We ran r2SCAN meta-GGA on orthorhombic (oIII, Pca2_1) Hf0.25Zr0.75O2 with 6.25% of its oxygen sites left vacant without charge compensation (stress-free, one quasi-random Zr24Hf8O60 cell, uniform polarization reversal with oxygen crossing the cation planes, through Pbcm) (remark: the same calculation in r2SCAN+rVV10 missed its lab check; real films switch at far lower fields) and found that its intrinsic coercive field from the path's steepest slope (forward) is 13.6 MV/cm and its intrinsic coercive field from the path's steepest slope (backward) is 12.5 MV/cm. We ran scalar-relativistic Hartree-Fock on a pair of neutral H and Se atoms in vacuum (lowest electronic state found, relative to the separate atoms) (remark: not checked against measurements) and found that its interaction energy (1.2 Å apart) is -1.052 eV. We ran optB88-vdW//r2SCAN+rVV10 on tetrakis(dimethylamido)hafnium adsorbed on a full inhibitor layer of benzenethiol (bound by PhSH → C6H5* + S* + ½ H2; 1.9 per nm²) on bare ruthenium(0001) (1.57 nm² cell) (remark: not checked against measurements) and found that its molecular adsorption energy (negative if bound) is -1.02 eV. We ran RPBE//rev-vdW-DF2 on scission of SiHCl* into SiH* and Cl* on the (100) face of the δ phase of Ni2Si terminated by Ni (axes b < a < c) and found that its activation barrier from the adsorbed reactant is 0.37 eV. When an H atom (neighbours Zn at 1.75 Å (which has 4 O), Zn at 1.90 Å (4 O); nearest O at 2.20 and 2.38 Å) with the most spin in its sphere at interstitial H (charge 0; as H on metal; nearest metals Zn at 1.7 Å, Zn at 1.9 Å, In at 2.7 Å, Ga at 3.1 Å and In at 3.3 Å) in amorphous In-Ga-Zn-O (In:Ga:Zn = 3:1:2) is calculated with LAK on r2SCAN geometries (remark: a learned potential made the glass; the structure isn't a minimum in HSE06; this form is never the stable one in HSE06), the isotropic ¹H hyperfine coupling is 817 MHz, the principal ¹H hyperfine value (smallest in size) is 814 MHz, the principal ¹H hyperfine value (middle in size) is 818 MHz and the principal ¹H hyperfine value (largest in size) is 820 MHz. When the aqueous cleavage of the Si-O bond of SiF3-OSi(OH)F2 (a cluster model of SiO2) by HF with H3O⁺ (3 further explicit waters, etchant at 1 mol/L, its parts already together, an alternative to the lowest path found, associative path) is calculated with r2SCAN-D4/SMD//B3LYP-D4 (remark: this method missed its lab check), the Gibbs energy barrier at 25 °C (largest rise from the reactants or any minimum reached first) is 37.1 kJ/mol. We ran r2SCAN+rVV10 on ZrCl4 adsorbed on the hydroxylated anatase TiO2 (001) surface (4.7 terminal OH nm⁻²) (coverage 0.78 per nm², intact) (remark: the real surface's reconstruction is left out) and found that its deformation energy of the surface is 4.39 eV, its deformation energy of the adsorbate is 3.86 eV, its interaction energy of the deformed adsorbate and surface is -10.12 eV, its nonlocal dispersion term of the adsorption energy is -0.74 eV, its zero-point energy change on adsorption is 0.04 eV and its highest harmonic wavenumber of the adsorbate is 371 cm-1. When an orthorhombic (Pca2_1) HfO2(001) ferroelectric capacitor with Ru(0001) electrodes at zero bias (8 cation planes thick, hcp Ru strained to fit the film, abrupt single-domain model, polarization counted from cubic fluorite, at the interface that the polarization points toward) is calculated with r2SCAN+rVV10 (remark: not checked against measurements; the electrode is strained by up to 6.4%), the areal density of contacts from the film's O to the electrode's Ru is 7.6 per nm², the shortest length of contacts from the film's O to the electrode's Ru is 2.15 Å, the mean length of contacts from the film's O to the electrode's Ru is 2.20 Å, the areal density of contacts from the film's Hf to the electrode's Ru is 36.9 per nm², the shortest length of contacts from the film's Hf to the electrode's Ru is 2.69 Å and the mean length of contacts from the film's Hf to the electrode's Ru is 3.29 Å. When an O atom (bonded to 1 In, 1 Ga and 2 Zn at 1.85 to 2.41 Å) in a-InGaZnO4 at a low density of 5.53 g/cm³ (defect-free, quenched sample 2) is calculated with LAK on r2SCAN geometries (remark: such values missed their lab check; a learned potential made the glass), the quadrupole coupling C_Q of ¹⁷O is 3.65 MHz. We ran RPBE//rev-vdW-DF2 on the reaction 2 WO2Cl2(g) → W(s) + WOCl4(g) + 3/2 O2(g) (remark: this method missed its lab check, putting depositions too far uphill) and found that its electronic reaction energy is 7.84 eV, its reaction free energy with each gas at 1 bar (200 °C) is 7.63 eV, its reaction free energy with each gas at 1 bar (300 °C) is 7.58 eV and its reaction free energy with each gas at 1 bar (400 °C) is 7.54 eV. We ran LC-ωPBE-D3(BJ)/SMD//B3LYP-D4 with no outer waters and a literature proton hydration energy on the aqueous equilibrium [CrCl(H2O)5]²⁺ ⇌ [CrCl(OH)(H2O)4]⁺ + H⁺ (remark: the same calculation in ωB97M-V/SMD missed its lab check; the method's mean absolute error on like measurements is 4.1 log units) and found that its pKa at 25 °C is -0.3. When Fe single atom on a free-standing 1H-MoTe2 monolayer with a single O-for-Te substitution in the top Te layer is calculated with r2SCAN+rVV10 (remark: this method missed its lab check), the binding energy (at its deepest site, against the free atom, positive if bound) is 2.71 eV, the energy relative to the free atom (at the transition state for passing through) is -1.40 eV, the energy relative to bulk Fe (at its deepest site) is 2.18 eV, the energy relative to bulk Fe (at the transition state for passing through) is 3.48 eV, the energy relative to an adatom on the pristine sheet (at its deepest site) is -1.17 eV and the energy relative to an adatom on the pristine sheet (at the transition state for passing through) is 0.14 eV. When the decomposition of SiCl3N(CH3)2* into SiCl2N(CH3)2* and Cl* over Si/Ti-terminated TiSi2(131) in the C54 phase (lattice constants ordered a < b < c) is calculated with RPBE//rev-vdW-DF2 (remark: the reactant is unbound in this method, so this means little), the activation barrier from the adsorbed reactant is 0.39 eV. When defect complex of Al_Ga and H near the interface of amorphous HfO2 on amorphous InGaZnO4 (6.4 Å into the amorphous InGaZnO4 from interface 1) is calculated with HISS (remark: one site in one model; not checked against measurements), the passivation reaction energy (negative if exothermic) exchanging atoms with H2 molecules (Fermi level at mid-gap of amorphous InGaZnO4) is -2.02 eV. When the dissociative attachment process e + AlH(CF3) → H⁻ + Al(CF3) in the gas phase is calculated with ωB97M-V//ωB97X-D3(BJ) (remark: not checked against measurements), the thermochemical threshold energy at 0 K is 0.95 eV. When a Re-on-Si substitution in low quartz (silicon dioxide) (in its lowest form at each charge) is calculated with r2SCAN meta-GGA (remark: not checked against measurements), the relaxation volume (charge +1, Fermi level at the valence band top) is 6.0 Å³ and the relaxation volume (charge +1, Fermi level at the conduction band bottom) is 20.9 Å³. When the homogeneous gas-phase silylation step SiH2Cl2 + SiH4 → SiH3SiH2Cl + HCl is calculated with transition-state theory with Eckart tunneling on PW6B95-D3(BJ)//ωB97X-D3(BJ) (remark: not checked against measurements), the log10 of the rate constant in cm³ molecule⁻¹ s⁻¹ (100 °C, high-pressure limit) is -43.9, the log10 of the rate constant in cm³ molecule⁻¹ s⁻¹ (200 °C, high-pressure limit) is -37.3, the log10 of the rate constant in cm³ molecule⁻¹ s⁻¹ (300 °C, high-pressure limit) is -32.9 and the log10 of the rate constant in cm³ molecule⁻¹ s⁻¹ (400 °C, high-pressure limit) is -29.8. When P21/c monoclinic ZrO2 with 6.25% Y and 3.12% Si cation-site substitution and 1.56% compensating O-site vacancies (stress-free, one quasi-random Zr29Y2SiO63 cell) is calculated with r2SCAN+rVV10, the mean Bader charge of Y is 2.24 e, the mean Bader charge of Zr is 2.68 e, the mean Bader charge of Si is 3.30 e and the mean Bader charge of O is -1.36 e. When the H–N complex (H_i–N_O) in hafnon (hafnium orthosilicate) (charge 0, C1 symmetry, local vibrational mode: the 2nd highest of 3, a bend or wag of H across its bond to N) is calculated with RPBE at r2SCAN's lattice (remark: may lie within the host's longitudinal optical band), the harmonic wavenumber is 1140 cm-1. When the gas-phase dissociative electron attachment e⁻ + MoCp(OH) → MoCp⁻ + OH is calculated with ωB97M-V//ωB97X-D3(BJ) (remark: not checked against measurements), the thermochemical threshold energy at 0 K is 4.40 eV. When Ge-Ge bond cleavage by F⁻ in the germanium cluster model Ge(GeH3)3-GeH3 in water (3 further explicit waters, etchant at 1 mol/L, direct path with no adduct) is calculated with r2SCAN-D4/SMD//B3LYP-D4 (remark: this method missed its lab check; in ωB97M-V/SMD it lies below a neighboring minimum, so is no barrier from that side), the Gibbs energy of the first transition state relative to the separated reactants (Ge-F forms and Ge-Ge breaks, 25 °C) is 149.8 kJ/mol. When the reaction WCl2* → WCl* + Cl* on Si-terminated tetragonal WSi2(112) is calculated with r2SCAN+rVV10//rev-vdW-DF2 (remark: this method puts whole depositions too far uphill), the reaction energy (each species adsorbed separately) is -0.39 eV. We ran PBE0-D3(BJ)//ωB97X-D3(BJ) on the gas-phase dissociation Zr(NH2)(NMe2) → Zr(NMe2) + NH2 (remark: not checked against measurements; a ground state's spin is unsure) and found that its bond dissociation energy at 0 K is 4.33 eV. When the reaction Hf* + 4 F* + Htfac(g) → Hf vacancy + HfF3(tfac)(g) + HF(g) (tfac = trifluoroacetylacetonate) at a top Hf atom (originally bonded to 6 F) on HfF4(100) (1.52 nm² cell) is calculated with HSE06-D3(BJ)//r2SCAN+rVV10 (remark: r2SCAN+rVV10 missed its lab check on which materials etch), the overall reaction energy per atom removed is 3.05 eV.